{"compound": "In2Cd3GeO8", "space_group": "Cm", "system": "+2.25% equibiaxial strain in (001)", "method": "HSE06@PBE", "calculated band gap [eV]": 1.48}
{"compound": "AlGaIn2O6", "space_group": "R3", "method": "DFT-PBEsol", "lattice constant a [Å]": 5.236, "lattice constant c [Å]": 13.76, "density [g/cm³]": 6.440, "mean distance to the nearest neighbour [Å]": 1.977, "shortest distance from In to its first shell of neighbours [Å]": 2.081, "longest distance from In to its first shell of neighbours [Å]": 2.287}
{"compound": "Sc2InAl2N5", "space_group": "R-3m", "method": "MACE-MPA-0 (machine-learned potential)", "remark": "without LO-TO splitting", "top optical phonon [cm-1]": 659}
{"compound": "B2 MnNi", "method": "DFT (LDA)", "density of states within about 0.2 eV of the Fermi level [states/eV per atom]": 0.893, "mean Fermi velocity [10⁵ m/s]": 3.192, "spin polarisation near the Fermi level [%]": -50.75, "largest spin moment on one atom [μB]": 3.246}